Simulation summary

Crystal & Case & Theory & Remark & Hf-Cl bond length (min) [Å] & Longest Hf–Cl bond [Å] & Minimum Hf–O bond distance to the substrate [Å] & Longest Hf–O bond length to the surface [Å] & Vertical offset Δz from the highest non-H atom of the pre-adsorption surface [Å] \\
\hline
hydroxyl-terminated alpha-Al2O3(1-102) with 4.1 terminal and 4.1 bridging OH groups per square nanometer & Hf atom (bonded to 4 Cl, and to 3 O of the surface) of intact adsorbed HfCl4, coverage 0.82 × 10¹⁴ cm⁻² & r2SCAN+rVV10 & a bond of the surface opens & 2.41 & 2.61 & 2.18 & 2.21 & 0.5 \\